the reaction MoO2I2* + Si* → MoO2I* + SiI* on Mo(321) / harmonic transition-state theory on rev-vdW-DF2 (remark: this method missed its lab check on barriers; no saddle, and the path may rise further) / log10 k_fwd (s⁻¹ per site, unit coverages) at 200 °C -9.2 / log10 k_fwd (s⁻¹ per site, unit coverages) at 300 °C -5.2 / log10 k_fwd (s⁻¹ per site, unit coverages) at 400 °C -2.4
the reaction CH3C* → CH2C* + H* on Rh(111) / harmonic transition-state theory on optB88-vdW//rev-vdW-DF2 (remark: the same calculation in rev-vdW-DF2 missed its lab check on barriers) / log10 of the forward rate coefficient in s⁻¹ at 200 °C 3.5 / log10 of the forward rate coefficient in s⁻¹ at 300 °C 5.1 / log10 of the forward rate coefficient in s⁻¹ at 400 °C 6.2 / lg(k_rev/s⁻¹) at 300 °C, site-normalised, unit coverages 7.3
Ru(CO)2* fragmentation step giving Ru(CO)* + CO* on an Ru(10-15) slab / harmonic transition-state theory on rev-vdW-DF2 (remark: this method missed its lab check on barriers) / log10 of the forward rate coefficient in s⁻¹ at 200 °C 11.8 / log10 of the forward rate coefficient in s⁻¹ at 300 °C 12.0 / log10 of the forward rate coefficient in s⁻¹ at 400 °C 12.0 / lg(k_rev/s⁻¹) at 300 °C, site-normalised, unit coverages 10.7
the reaction IrCl* → Ir* + Cl* on Ir(111) precovered with 9.7 O per nm², 1.03 nm² cell / harmonic transition-state theory on r2SCAN+rVV10//rev-vdW-DF2 (remark: the same calculation in rev-vdW-DF2 missed its lab check on clean surfaces' barriers; the layer rearranges into a higher form than its reference, and a lower one may exist; the barrier may be too high, as the path starts above the reactants' lowest state; the saddle has no imaginary mode on a rigid slab; the search may have missed a lower arrangement of the layer) / log10 of the forward rate coefficient in s⁻¹ at 200 °C -9.8 / log10 of the forward rate coefficient in s⁻¹ at 300 °C -6.0 / log10 of the forward rate coefficient in s⁻¹ at 400 °C -3.2 / lg(k_rev/s⁻¹) at 300 °C, site-normalised, unit coverages -0.2
elementary step AlHCl* → AlH* + Cl* at the Al/Rh-terminated (110) surface of RhAl / harmonic transition-state theory on RPBE//rev-vdW-DF2 (remark: a bond is so stretched that an adsorbate may be little more than its pieces) / log10 of the forward rate coefficient in s⁻¹ at 200 °C 1.6 / log10 of the forward rate coefficient in s⁻¹ at 300 °C 3.5 / log10 of the forward rate coefficient in s⁻¹ at 400 °C 4.8
TaN(10-11) surface reaction CH2NH2* → CH2NH* + H* (ε phase, N-terminated slab) / harmonic transition-state theory on RPBE//rev-vdW-DF2 / log10 of the forward rate coefficient in s⁻¹ at 200 °C 3.8 / log10 of the forward rate coefficient in s⁻¹ at 300 °C 5.3 / log10 of the forward rate coefficient in s⁻¹ at 400 °C 6.4 / lg(k_rev/s⁻¹) at 300 °C, site-normalised, unit coverages -5.1
elementary step SiCl3F* + * → SiCl2F* + Cl* on tetragonal MoSi2(112) with Si termination / harmonic transition-state theory on rev-vdW-DF2 (remark: this method missed its lab check on barriers) / log10 of the forward rate coefficient in s⁻¹ at 200 °C 6.0 / log10 of the forward rate coefficient in s⁻¹ at 300 °C 7.1 / log10 of the forward rate coefficient in s⁻¹ at 400 °C 7.8 / lg(k_rev/s⁻¹) at 300 °C, site-normalised, unit coverages -4.6 / log10 of the probability of reaction per surface impingement from the gas at 300 °C -6.0
cleavage of cyclo[CH(SiH3)CHCHCHCH]* to give C5H5* and SiH3* over Si-terminated IrSi(011) (unit cell with b < a < c) / harmonic transition-state theory on r2SCAN+rVV10//rev-vdW-DF2 (remark: the same calculation in rev-vdW-DF2 missed its lab check on barriers; a much lower path may exist; it probably has a faster way to split) / log10 of the forward rate coefficient in s⁻¹ at 200 °C -9.7 / log10 of the forward rate coefficient in s⁻¹ at 300 °C -5.9 / log10 of the forward rate coefficient in s⁻¹ at 400 °C -3.2 / lg(k_rev/s⁻¹) at 300 °C, site-normalised, unit coverages -14.9 / log10 of the probability of reaction per surface impingement from the gas at 300 °C -7.0
reaction Mo(N(CH3)2)* + H* → Mo* + HN(CH3)2* on Si-terminated Mo3Si(110) / harmonic transition-state theory on optB88-vdW//rev-vdW-DF2 (remark: the same calculation in rev-vdW-DF2 missed its lab check on barriers; the saddle is only one stage's, and another may be higher; DFT didn't follow the whole path) / log10 k_fwd (s⁻¹ per site, unit coverages) at 200 °C -0.6 / log10 k_fwd (s⁻¹ per site, unit coverages) at 300 °C 1.9 / log10 k_fwd (s⁻¹ per site, unit coverages) at 400 °C 3.8 / lg(k_rev/s⁻¹) at 300 °C, site-normalised, unit coverages 4.6
AlI* + H* → Al* + HI* on the Al-terminated Al3Ti(110) surface / harmonic transition-state theory on rev-vdW-DF2 (remark: this method missed its lab check on barriers; only an estimate, as no saddle converged) / log10 k_fwd (s⁻¹ per site, unit coverages) at 200 °C -7.0 / log10 k_fwd (s⁻¹ per site, unit coverages) at 300 °C -3.4 / log10 k_fwd (s⁻¹ per site, unit coverages) at 400 °C -0.9 / lg(k_rev/s⁻¹) at 300 °C, site-normalised, unit coverages 9.2